Calculated properties

1. Sr3Ag9Al2 (Immm): r²SCAN width of hyperbolic range 0.00 eV, mean interband ε2 from 800 to 2500 nm 48